1. ferroelectric LiNbO3 in R3c: r²SCAN, for one domain at 0 K magnitude of the longitudinal piezoelectric coefficient d_33 along c 7.3 pC/N
2. NaBaCoH6 in F-43m: PBEsol, for one domain at 0 K magnitude of the longitudinal piezoelectric coefficient d_33 along c 0.0 pC/N